{"compound": "Ti3S4SeTe", "space_group": "P3m1", "system": "at 2 GPa", "method": "LDA", "calculated band gap [eV]": 0.00}
{"compound": "Y3Tl", "space_group": "Pm-3m", "system": "+1.5% (111) biaxial strain, out-of-plane dimension fixed", "method": "r2SCAN", "calculated band gap [eV]": 0.00}
{"compound": "Ag9Li", "space_group": "Pmmm", "method": "LDA", "calculated band gap [eV]": 0.00}
{"compound": "Sr2AuAsO6", "space_group": "C2/m", "method": "LDA", "calculated band gap [eV]": 1.51}
{"compound": "Pd3Fe7", "space_group": "C2/m", "method": "HSE06", "calculated band gap [eV]": 0.00}
{"compound": "MgZrCuRh", "space_group": "P-42m", "method": "HSE06", "calculated band gap [eV]": 0.00}
{"compound": "Zn3Pt2Ga4", "space_group": "C2/m", "method": "OFR2", "calculated band gap [eV]": 0.00}
{"compound": "HfMnGaC", "space_group": "P-6m2", "method": "PBEsol", "calculated band gap [eV]": 0.00}
{"compound": "CaSe2", "space_group": "C2/c", "method": "B3PW91", "calculated band gap [eV]": 1.73}
{"compound": "C4Br4S3", "space_group": "P-1", "method": "DD-r2SCANH", "calculated band gap [eV]": 3.82}
{"compound": "Ti2Ir6B", "space_group": "Fm-3m", "method": "HSE06", "calculated band gap [eV]": 0.00}
{"compound": "Mn3Mg3Se2Te4", "space_group": "Cm", "method": "r2SCAN", "calculated band gap [eV]": 1.49}
{"compound": "Ti2CuAl", "space_group": "Pmmm", "system": "+3% equibiaxial strain in (001)", "method": "optB88-vdW", "calculated band gap [eV]": 0.00}
{"compound": "Mg2HgC3N6", "space_group": "C2/m", "method": "DD-r2SCANH", "calculated band gap [eV]": 3.35}
{"compound": "tetragonal zircon bismuth vanadate", "space_group": "I4_1/amd", "system": "+2.25% strain along the [001] axis, no transverse cell relaxation", "method": "LDA", "calculated band gap [eV]": 2.36}
{"compound": "Ba2SrPbS4", "space_group": "P2/m", "method": "HSE06", "calculated band gap [eV]": 3.01}